First-principles data

GaAlAs2 (P-4m2) at a substitutional Mg doping level of 1.4×10²¹/cm³ (12.5% of Al positions), ordered alloy, periodically repeated neutral dopants, lattice constants fixed at the undoped r2SCAN values, no SOC by r2SCAN (remark: not checked against measurements) -> Γ-valley offset from the conduction band edge in the undoped material 0.074 eV, Gamma-valley energy shift with respect to the CB edge due to doping -0.015 eV, energy of the conduction-band valley at fractional position 0.94 along the Γ→M line relative to the conduction-band minimum, undoped host 0.303 eV, change in the conduction valley energy at 0.94 of the Γ→M path relative to the band edge due to doping 0.022 eV
Ge (Fd-3m) with Ti on 3.12% of the Ge sites (1.4×10²¹ cm⁻³), periodic array of neutral dopants, at the undoped r2SCAN lattice, no spin-orbit coupling, conduction band edge taken at L by r2SCAN (remark: not checked against measurements) -> Γ-valley offset from the conduction band edge in the undoped material -0.062 eV, Gamma-valley energy shift with respect to the CB edge due to doping 0.092 eV, undoped-host conduction valley offset from the CBM at 0.81 along Γ→X 0.346 eV
Fd-3m Ge_(1−x)Ti_x with x = 1.56% (6.8×10²⁰ substitutional Ti atoms per cm³), periodically repeated neutral dopants, lattice constants fixed at the undoped r2SCAN values, no SOC, L-point conduction band edge by LAK on r²SCAN geometries (remark: not checked against measurements) -> Γ-valley offset from the conduction band edge in the undoped material 0.032 eV, Gamma-valley energy shift with respect to the CB edge due to doping -0.001 eV, undoped-host conduction valley offset from the CBM at 0.81 along Γ→X 0.301 eV, Δ-valley shift with respect to the CB edge due to doping (valley at 0.81 of Γ→X) 0.170 eV